Simulation summary

r2SCAN predicts that the chlorine–vacancy complex (Cl_O–V_O) in hafnium silicate [No. 141] (at the energy minimum of the migration path) (remark: not checked against measurements) has a relaxation volume in charge state +1 with the Fermi level at the valence band maximum of 5.7 Å^3 and a relaxation volume in charge state +1 with the Fermi level at the conduction band minimum of 9.7 Å^3.